Computed values

When Na-doped antipolar orthorhombic Pbca Hf0.5Zr0.5O2 with 6.25% Na on the cation sites and 4.69% charge-compensating O vacancies on the O sites (zero pressure, one Hf15Zr15Na2O61 SQS) is calculated with DFT-LDA (remark: not checked against measurements), the short lattice constant of the pseudocubic cell is 4.964 Å, the intermediate pseudocubic lattice parameter is 5.065 Å and the largest pseudocubic lattice parameter is 5.184 Å.
We ran DFT (PBEsol) on t-HfO2 (space group P42/nmc) with 6.25% of the anion sites occupied by S (unstrained Hf32O60S4 supercell) (remark: not checked against measurements; the tetragonal cell is distorted, and is tetragonal only on average) and found that its short lattice constant of the pseudocubic cell is 5.135 Å, its intermediate pseudocubic lattice parameter is 5.143 Å and its largest pseudocubic lattice parameter is 5.274 Å.
We ran r2SCAN meta-GGA on P21/c HfO2 with 6.25% of the cations replaced by Sr and 6.25% by W (zero pressure, one Hf28Sr2W2O64 SQS) (remark: not checked against measurements) and found that its short lattice constant of the pseudocubic cell is 5.143 Å, its intermediate pseudocubic lattice parameter is 5.204 Å and its largest pseudocubic lattice parameter is 5.319 Å.
When non-polar orthorhombic (Pbcn) ZrO2 with Se on 6.25% of the anion sites (unstrained Zr32O60Se4 supercell) is calculated with r2SCAN meta-GGA (remark: not checked against measurements), the short lattice constant of the pseudocubic cell is 5.143 Å, the intermediate pseudocubic lattice parameter is 5.229 Å and the largest pseudocubic lattice parameter is 5.761 Å.
When (Sc, V)-codoped t-HfO2 (P42/nmc) with dopants on 9.38% and 9.38% of cation sites, respectively (zero pressure, one Hf26Sc3V3O64 SQS) is calculated with HSE06 hybrid DFT (remark: not checked against measurements; the tetragonal cell is distorted, and is tetragonal only on average), the short lattice constant of the pseudocubic cell is 5.019 Å, the intermediate pseudocubic lattice parameter is 5.083 Å and the largest pseudocubic lattice parameter is 5.215 Å.
When non-polar orthorhombic (Pbcn) Hf0.5Zr0.5O2 with Sr on 3.12% of the cation sites and Ta on 6.25% of the cation sites (stress-free, one quasi-random Zr15Hf14Ta2SrO64 cell) is calculated with r2SCAN+rVV10 (remark: not checked against measurements), the short lattice constant of the pseudocubic cell is 4.973 Å, the intermediate pseudocubic lattice parameter is 5.196 Å and the largest pseudocubic lattice parameter is 5.669 Å.
When monoclinic (P21/c) ZrO2 with Ga on 12.5% of the cation sites and compensating vacancies on 3.12% of the O sites (clamped to the polar phase's (111) plane at 0% biaxial strain, in its own lowest orientation, one quasi-random Zr28Ga4O62 cell) is calculated with r2SCAN+rVV10 (remark: not checked against measurements; the monoclinic phase is strongly distorted), the short lattice constant of the pseudocubic cell is 5.079 Å, the intermediate pseudocubic lattice parameter is 5.163 Å and the largest pseudocubic lattice parameter is 5.405 Å.
We ran r2SCAN meta-GGA on (Al, V)-codoped t-ZrO2 (P42/nmc) with dopants on 3.12% and 3.12% of cation sites, respectively (zero pressure, one Zr30AlVO64 SQS) (remark: not checked against measurements) and found that its short lattice constant of the pseudocubic cell is 5.082 Å, its intermediate pseudocubic lattice parameter is 5.082 Å and its largest pseudocubic lattice parameter is 5.232 Å.